Computed values

Calculations on YAlO2S [P4mm] (at 600 K) with r²SCAN yield a frequency below which heat is carried (50%) of 96 cm-1 and a frequency below which heat is carried (90%) of 363 cm-1.